Computed values

At the RPBE on rescaled rev-vdW-DF2 geometries level, H absorbed interstitially just beneath the Ti5Si3(0001) surface with Si/Ti termination (least tightly bound of 5 adsorbed H per cell (10.4 per nm²), incorporated at its most favorable site 2.15 to 4.3 Å into the slab, with the others kept on the surface) (remark: the same calculation in rev-vdW-DF2 missed its lab check on pure metals) shows an energy referenced to hydrogen adsorbed on the surface of -0.35 eV.
At the TASK on r2SCAN+rVV10 geometries level, 2H-WSe2 (space group P63/mmc) with Mo replacing 4.17% of the W atoms (6.7×10²⁰ cm⁻³) (bulk layered material, ordered neutral dopants, lattice constants fixed at pristine r2SCAN+rVV10 values, SOC neglected) (remark: not checked against measurements) shows a host-band free-carrier count per dopant of 0.00.
According to HSE06 ΔSCF on r2SCAN+rVV10 geometries, an N atom (bonded to 2 C and Hf, and to Ga of the surface; N-C 1.49 to 1.50 Å, N-Hf 2.20 Å, N-surface Ga 2.02 Å) of intact adsorbed HfCp(NMe2)3 on clean β-Ga2O3(010) surface (adsorbed at an areal density of 0.73/nm²) (remark: its lab check passed, but had no case like this; the surface is metastable, as it has a lower form; partly dissociated, with a bond stretched by over 18%; a bond of the surface opens) has a N 1s core ionization energy (relative to the vacuum level of the surface with no adsorbate, calibrated using one experimental peak) of 404.89 eV.
According to HSE06 on r2SCAN geometries, an O atom (bonded to 3 Ga; 3.54 Å from the defect) at an O vacancy (charge +2; the missing O was bonded to 3 Ga; nearest metals Ga at 1.9 Å, Ga at 2.1 Å, Ga at 2.4 Å, Ga at 3.1 Å and In at 3.3 Å) in amorphous In-Ga oxide (In:Ga = 1:2) (remark: such values missed their lab check; a learned potential made the glass) has a C_Q (e²qQ/h) of ¹⁷O of 4.34 MHz.